crystal  case  functional  remark  result
Si-substituted InGaZnO4 (R3m, 11.1% of the Ga sublattice, 1.4×10²¹ cm⁻³)  crystal with Ga and Zn in separate layers, periodic array of neutral dopants, at the undoped r2SCAN lattice, no spin-orbit coupling  LAK on r2SCAN geometries  not checked against measurements  M_rms·V_cell for dopant scattering of electrons (q = 0.73 Å⁻¹, states 1.51 eV from Ec) 18 eV Å³
Ga-site-doped GaN (P63mc, [Ge]/([Ge]+[Ga]) = 2.78%, N_Ge = 1.2×10²¹ cm⁻³)  periodic array of neutral dopants, at the undoped r2SCAN lattice, no spin-orbit coupling  TASK on r2SCAN geometries  not checked against measurements  M_rms·V_cell for dopant scattering of electrons (q = 0.61 Å⁻¹, states 1.21 eV from Ec) 80 eV Å³
3C polytype of SiC (F-43m) with germanium substituting for 3.7% of the silicon at a dopant density of 1.8×10²¹ cm⁻³  periodic array of neutral dopants, at the undoped r2SCAN lattice, no spin-orbit coupling  HSE06 on r2SCAN geometries  not checked against measurements  M_rms·V_cell for dopant scattering of electrons (q = 0.96 Å⁻¹, states 0.89 eV from Ec) 4 eV Å³
Zn-site-doped ZnO (P63mc, [Zr]/([Zr]+[Zn]) = 2.78%, N_Zr = 1.2×10²¹ cm⁻³)  periodic array of neutral dopants, at the undoped r2SCAN lattice, no spin-orbit coupling  HSE06 on r2SCAN geometries  not checked against measurements  M_rms·V_cell for dopant scattering of electrons (q = 0.60 Å⁻¹, states 1.05 eV from Ec) 33 eV Å³
P6_3mc ZnO with a substitutional Nb_Zn concentration of 8.8×10²⁰ cm⁻³ (2.08% of Zn sites)  periodic array of neutral dopants, at the undoped r2SCAN lattice, site symmetry m, no spin-orbit coupling  DFT-r2SCAN  not checked against measurements; another form is close in energy, and other methods may prefer it  M_rms·V_cell for dopant scattering of electrons (q = 0.60 Å⁻¹, states 1.05 eV from Ec) 17 eV Å³
Ge-site-doped SiGe (F-43m) with 3.7×10²⁰ P atoms per cm³ (1.56% of that sublattice)  ordered alloy, periodic array of neutral dopants, at the undoped r2SCAN lattice, no spin-orbit coupling  LAK on r2SCAN geometries  not checked against measurements  M_rms·V_cell for dopant scattering of electrons (q = 0.57 Å⁻¹, states 0.04 eV from Ec) 9 eV Å³
Te-doped Ge (Fd-3m, 3.12 at.% substitutional Te, 1.4×10²¹ cm⁻³)  periodic array of neutral dopants, at the undoped r2SCAN lattice, no spin-orbit coupling, conduction band edge taken at L  LAK on r2SCAN geometries  not checked against measurements  M_rms·V_cell for dopant scattering of electrons (q = 1.11 Å⁻¹, states 0.03 eV from Ec) 79 eV Å³
diamond-structure Si (Fd-3m) in which Ge replaces 0.463% of the atoms (N_Ge = 2.3×10²⁰ cm⁻³)  periodic array of neutral dopants, at the undoped r2SCAN lattice, no spin-orbit coupling  TASK on r2SCAN geometries  not checked against measurements; the relaxation didn't fully converge  M_rms·V_cell for dopant scattering of electrons (q = 0.39 Å⁻¹, states 0.00 eV from Ec) 15 eV Å³
As-site-doped InAs (F-43m) with 2.8×10²⁰ Te atoms per cm³ (1.56% of that sublattice)  periodic array of neutral dopants, at the undoped r2SCAN+rVV10 lattice, no spin-orbit coupling  LAK on r2SCAN geometries  not checked against measurements  M_rms·V_cell for dopant scattering of electrons (q = 0.45 Å⁻¹, states 1.25 eV from Ec) 34 eV Å³
Si-doped Ge (Fd-3m, 3.12 at.% substitutional Si, 1.4×10²¹ cm⁻³)  periodic array of neutral dopants, at the undoped r2SCAN lattice, no spin-orbit coupling, conduction band edge taken at L  TASK on r2SCAN geometries  not checked against measurements  M_rms·V_cell for dopant scattering of electrons (q = 1.11 Å⁻¹, states 0.03 eV from Ec) 28 eV Å³
InGaZnO4 (R3m) with Ta on 11.1% of the In sites (1.4×10²¹ cm⁻³)  crystal with Ga and Zn in separate layers, periodic array of neutral dopants, at the undoped r2SCAN lattice, no spin-orbit coupling  TASK on r2SCAN geometries  not checked against measurements; its carriers are neither clearly free nor bound  M_rms·V_cell for dopant scattering of electrons (q = 0.73 Å⁻¹, states 1.51 eV from Ec) 31 eV Å³
As-site-doped InAs (F-43m) with 5.6×10²⁰ Te atoms per cm³ (3.12% of that sublattice)  periodic array of neutral dopants, at the undoped r2SCAN+rVV10 lattice, no spin-orbit coupling  LAK on r2SCAN geometries  not checked against measurements  M_rms·V_cell for dopant scattering of electrons (q = 0.90 Å⁻¹, states 1.27 eV from Ec) 42 eV Å³
diamond-structure Si (Fd-3m) in which Bi replaces 1.85% of the atoms (N_Bi = 9.2×10²⁰ cm⁻³)  periodic array of neutral dopants, at the undoped r2SCAN lattice, no spin-orbit coupling  DFT-r2SCAN  not checked against measurements  M_rms·V_cell for dopant scattering of electrons (q = 1.09 Å⁻¹, states 0.14 eV from Ec) 48 eV Å³
ZnO (P63mc) with La on 2.78% of the Zn sites (1.2×10²¹ cm⁻³)  periodic array of neutral dopants, at the undoped r2SCAN lattice, no spin-orbit coupling  DFT-r2SCAN  not checked against measurements  M_rms·V_cell for dopant scattering of electrons (q = 0.60 Å⁻¹, states 1.05 eV from Ec) 46 eV Å³
InGaZnO4:Sn (R3m) at a doping concentration of 7.7×10²⁰ cm⁻³ (6.25% of Ga replaced)  crystal with Ga and Zn in separate layers, periodic array of neutral dopants, at the undoped r2SCAN lattice, no spin-orbit coupling  LAK on r2SCAN geometries  not checked against measurements  M_rms·V_cell for dopant scattering of electrons (q = 0.60 Å⁻¹, states 1.09 eV from Ec) 140 eV Å³
InGaZnO4:Ca (R3m) at a doping concentration of 7.7×10²⁰ cm⁻³ (6.25% of Zn replaced)  crystal with Ga and Zn in separate layers, periodic array of neutral dopants, at the undoped r2SCAN lattice, no spin-orbit coupling  LAK on r2SCAN geometries  not checked against measurements  M_rms·V_cell for dopant scattering of electrons (q = 0.60 Å⁻¹, states 1.09 eV from Ec) 24 eV Å³
In-site-doped InAs (F-43m) with 5.6×10²⁰ Tl atoms per cm³ (3.12% of that sublattice)  periodic array of neutral dopants, at the undoped r2SCAN+rVV10 lattice, no spin-orbit coupling  TASK on r2SCAN geometries  not checked against measurements  M_rms·V_cell for dopant scattering of electrons (q = 0.90 Å⁻¹, states 1.27 eV from Ec) 110 eV Å³
4H polytype of SiC (P6₃mc) with arsenic substituted for 6.25% of its silicon atoms (3.0×10²¹ dopants per cm³)  periodic array of neutral dopants, site beside 4 C (quasi-cubic), at the undoped r2SCAN lattice, site symmetry 3m, no spin-orbit coupling  HSE06 on r2SCAN geometries  not checked against measurements; another form is close in energy, and other methods may prefer it  M_rms·V_cell for dopant scattering of electrons (q = 1.18 Å⁻¹, states 0.00 eV from Ec) 18 eV Å³
C2/m β-Ga2O3 with 8.33% Si-for-Ga substitution (3.2×10²¹ dopants per cm³)  periodic array of neutral dopants, site beside 4 O, at the undoped r2SCAN lattice, no spin-orbit coupling  LAK on r2SCAN geometries  not checked against measurements  M_rms·V_cell for dopant scattering of electrons (q = 0.87 Å⁻¹, states 1.74 eV from Ec) 5 eV Å³
Ga-site-doped GaN (P63mc, [Si]/([Si]+[Ga]) = 2.78%, N_Si = 1.2×10²¹ cm⁻³)  periodic array of neutral dopants, at the undoped r2SCAN lattice, no spin-orbit coupling  HSE06 on r2SCAN geometries  not checked against measurements  M_rms·V_cell for dopant scattering of electrons (q = 0.61 Å⁻¹, states 1.21 eV from Ec) 32 eV Å³
heavily doped Ge (Fd-3m) with Pb substituting for 1.56% of the host atoms (6.8×10²⁰ cm⁻³)  periodic neutral impurities, r2SCAN lattice of the undoped host, spin-orbit coupling neglected, conduction band minimum taken at the L point  DFT-r2SCAN  not checked against measurements  M_rms·V_cell for dopant scattering of electrons (q = 0.96 Å⁻¹, states 0.02 eV from Ec) 40 eV Å³
P6_3mc ZnO with a substitutional Si_Zn concentration of 5.9×10²⁰ cm⁻³ (1.39% of Zn sites)  periodic array of neutral dopants, at the undoped r2SCAN lattice, no spin-orbit coupling  TASK on r2SCAN geometries  not checked against measurements  M_rms·V_cell for dopant scattering of electrons (q = 0.40 Å⁻¹, states 0.54 eV from Ec) 130 eV Å³
Si3Ge (P-4m2) with C on 2.08% of the Si sites (7.5×10²⁰ cm⁻³)  ordered alloy, periodic array of neutral dopants, site beside 4 Si, at the undoped r2SCAN lattice, site symmetry -42m, no spin-orbit coupling  HSE06 on r2SCAN geometries  not checked against measurements; another form is close in energy, and other methods may prefer it  M_rms·V_cell for dopant scattering of electrons (q = 0.57 Å⁻¹, states 0.21 eV from Ec) 50 eV Å³
heavily niobium-doped SnO2 (P42/mnm) with 2.08% tin-site substitution (5.7×10²⁰ cm⁻³)  periodic array of neutral dopants, at the undoped r2SCAN lattice, no spin-orbit coupling  TASK on r2SCAN geometries  not checked against measurements; dopant states pin the Fermi level, so the carrier count is an estimate  M_rms·V_cell for dopant scattering of electrons (q = 0.57 Å⁻¹, states 1.07 eV from Ec) 57 eV Å³
C2/m β-Ga2O3 with 8.33% Ge-for-Ga substitution (3.2×10²¹ dopants per cm³)  periodic array of neutral dopants, site beside 4 O, at the undoped r2SCAN lattice, site symmetry m, no spin-orbit coupling  TASK on r2SCAN geometries  not checked against measurements; another form is close in energy, and other methods may prefer it  M_rms·V_cell for dopant scattering of electrons (q = 0.87 Å⁻¹, states 1.74 eV from Ec) 130 eV Å³
H-doped SnO2 (P42/mnm, 2.08% of O sites substituted, 1.1×10²¹ cm⁻³)  periodic array of neutral dopants, at the undoped r2SCAN lattice, no spin-orbit coupling  LAK on r2SCAN geometries  not checked against measurements  M_rms·V_cell for dopant scattering of electrons (q = 0.65 Å⁻¹, states 1.50 eV from Ec) 210 eV Å³
P6_3mc GaN with a substitutional Te_N concentration of 9.2×10²⁰ cm⁻³ (2.08% of N sites)  periodic array of neutral dopants, at the undoped r2SCAN lattice, no spin-orbit coupling  LAK on r2SCAN geometries  not checked against measurements  M_rms·V_cell for dopant scattering of electrons (q = 0.61 Å⁻¹, states 1.21 eV from Ec) 99 eV Å³
diamond-structure Ge (Fd-3m) in which P replaces 0.463% of the atoms (N_P = 2.0×10²⁰ cm⁻³)  periodic array of neutral dopants, at the undoped r2SCAN lattice, no spin-orbit coupling, conduction band edge taken at L  TASK on r2SCAN geometries  not checked against measurements  M_rms·V_cell for dopant scattering of electrons (q = 1.11 Å⁻¹, states 0.03 eV from Ec) 74 eV Å³
4H-SiC:As (P63mc, 0.781% of Si sites, [As] = 3.8×10²⁰ cm⁻³)  periodic array of neutral dopants, site beside 4 C (quasi-cubic), at the undoped r2SCAN lattice, site symmetry 3m, no spin-orbit coupling  LAK on r2SCAN geometries  not checked against measurements; another form is close in energy, and other methods may prefer it  M_rms·V_cell for dopant scattering of electrons (q = 1.18 Å⁻¹, states 0.00 eV from Ec) 18 eV Å³
3C polytype of SiC (F-43m) with nitrogen substituting for 6.25% of the carbon at a dopant density of 3.0×10²¹ cm⁻³  periodic array of neutral dopants, at the undoped r2SCAN lattice, no spin-orbit coupling  DFT-r2SCAN  not checked against measurements  M_rms·V_cell for dopant scattering of electrons (q = 1.44 Å⁻¹, states 0.00 eV from Ec) 34 eV Å³
heavily bismuth-doped Si3Ge (P-4m2) with 12.5% germanium-site substitution (1.5×10²¹ cm⁻³)  ordered alloy, periodic array of neutral dopants, at the undoped r2SCAN lattice, no spin-orbit coupling  TASK on r2SCAN geometries  not checked against measurements  M_rms·V_cell for dopant scattering of electrons (q = 1.14 Å⁻¹, states 0.20 eV from Ec) 140 eV Å³
diamond-structure Si (Fd-3m) in which C replaces 0.463% of the atoms (N_C = 2.3×10²⁰ cm⁻³)  periodic array of neutral dopants, at the undoped r2SCAN lattice, no spin-orbit coupling  TASK on r2SCAN geometries  not checked against measurements  M_rms·V_cell for dopant scattering of electrons (q = 0.39 Å⁻¹, states 0.00 eV from Ec) 42 eV Å³